First-principles data

Q: What does BLYP give for RbNaCaH4 (I4mm, #107)?
A: The average electron effective mass is 0.97 m₀.